{"formula": "clean monoclinic ZrO₂(1̄11) surface", "case": "N atom (bonded to 3 Si, and to Zr of the surface) of intact adsorbed trisilylamine, adsorption density 0.75 nm⁻²", "xc": "r2SCAN on r2SCAN+rVV10 geometries", "remark": "at best metastable, as a reacted form is lower", "ground-state QTAIM charge of N [e]": -2.24, "Bader charge on core-ionised N, counting the hole's positive charge [e]": -1.72, "Bader electrons gained by the adsorbate upon core-hole creation (overestimates the charge transfer)": 0.22}
{"formula": "bare β-Ga2O3(010)", "case": "N atom (in C4H12N2Si; bonded to 2 C and Si) of reacted SiH(NMe2)3 (split into C4H12N2Si (on Ga and O), H (on Ga) and C2H6N (on Ga)), coverage 0.73 per nm²", "xc": "r2SCAN on r2SCAN+rVV10 geometries", "remark": "the surface is metastable, as it has a lower form; other products may be lower", "ground-state QTAIM charge of N [e]": -1.59, "Bader charge on core-ionised N, counting the hole's positive charge [e]": -1.35, "Bader electrons gained by the adsorbate upon core-hole creation (overestimates the charge transfer)": 0.20}
{"formula": "hexagonal boron nitride", "case": "C on the B site adjacent to Si on the B site, at the measured lattice, charge 0, atom: N with 1 C at 1.33 Å, 1 B at 1.47 Å and 1 Si at 1.82 Å, 1.3 Å from the defect", "xc": "r2SCAN", "N Bader charge q (ground state) [e]": -1.85, "Bader charge difference Δq of N (defective minus pristine crystal) [e]": 0.37}
{"formula": "fluorinated monoclinic HfO2(-111), with 18.3 F per nm²", "case": "N atom (bonded to 2 C and Si) of intact adsorbed SiH3(NiPr2), coverage 0.76 per nm²", "xc": "r2SCAN on r2SCAN+rVV10 geometries", "remark": "the surface is metastable, as it has a lower form; a bond of the surface opens", "ground-state QTAIM charge of N [e]": -1.56, "Bader charge on core-ionised N, counting the hole's positive charge [e]": -1.34, "Bader electrons gained by the adsorbate upon core-hole creation (overestimates the charge transfer)": 0.11}